1. ReSeTe (P-6m2): PBEsol magnetic moment 0.08 μB per atom
2. CsTiICl2 (P4/mmm), uniaxial strain ∥ [100]: -2.25%, transverse dimensions constant: LDA (VWN) magnetic moment 0.40 μB per atom
3. WVSe2Te2 (P-6m2): rev-vdW-DF2 magnetic moment 0.13 μB per atom
4. ZrCo3B4 (P63/m): PBE magnetic moment 0.00 μB per atom
5. Ni6MnO8 (R-3m), under biaxial strain of +1% in the (0001) plane: PBE (remark: doubtful) magnetic moment 0.20 μB per atom
6. C14 ZrMn2 (P63/mmc), uniaxial strain ε = +1.5% along [11-20]: PBEsol magnetic moment 0.31 μB per atom
7. Ca2MnNiO5 (Ima2): PBE+U magnetic moment 0.11 μB per atom
8. LaFe3Si2 (P6/mmm), under biaxial strain of +2.4% in the (0001) plane: rSCAN magnetic moment 0.00 μB per atom